First-principles data

We ran r²SCAN on interstitial H (charge +1) in amorphous InGaZnO₄ generated with a cooling rate of 3 K/ps (remark: not checked against measurements; a learned potential made the glass; without the cell's charged background, about 0.2 eV higher per unit of positive charge; with the core hole its sign may differ; some sites include a lasting rearrangement of the glass) and found that its initial-state O 1s binding-energy shift (averaged over the O other than a hydroxyl's within 4 Å of the defect, relative to the same atoms without it, mean over 26 sites) is 0.06 eV, its initial-state O 1s binding-energy shift (averaged over the O other than a hydroxyl's within 4 Å of the defect, relative to the same atoms without it, lowest of 26 sites) is -0.07 eV and its initial-state O 1s binding-energy shift (averaged over the O other than a hydroxyl's within 4 Å of the defect, relative to the same atoms without it, highest of 26 sites) is 0.18 eV.